Simulation summary

[r2SCAN on r2SCAN+rVV10 geometries] hydroxylated (-111) face of monoclinic-phase ZrO2 bearing 4.5 bridging OH groups per square nanometer, surface Zr atom (bonded to 6 O, and to Cl of the adsorbate; 1.5 Å below the adsorbate-free surface's top heavy atom; one of 2 alike) beside intact adsorbed TiCl4, surface coverage 0.75 nm⁻² (remark: a bond of the surface opens): Bader charge of Zr (ground state) = 2.63 e, Bader charge of Zr (with the core hole, counting its charge) = 2.67 e, range of the initial-state Zr 3d5/2 shifts over the like atoms (highest less lowest) = 0.05 eV